Computed values

Within r²SCAN with half a core hole, an O atom (neighbours Ga at 1.87 Å (which has 4 O), In at 2.11 Å (5 O), In at 2.19 Å (6 O); 2.53 Å from the defect) at an O vacancy (charge +2; the missing O was bonded to 3 Ga; nearest metals Ga at 1.9 Å, Ga at 2.2 Å, Ga at 2.6 Å, In at 2.8 Å and Ga at 3.1 Å) in amorphous In-Ga oxide (In:Ga = 1:2) (1 eV broadening, energy scale calibrated to ZnO's measured peak) (remark: such values missed their lab check; a learned potential made the glass; includes a lasting rearrangement of the glass) is found to have an onset of the O K-edge absorption (where the cross-section reaches 0.25 Mb) of 531.83 eV, a centroid of the O K-edge absorption (over 528 to 548 eV) of 538.32 eV, a peak energy of the O K-edge absorption (1st of 2 peaks) of 534.3 eV and a peak energy of the O K-edge absorption (2nd of 2 peaks) of 536.2 eV.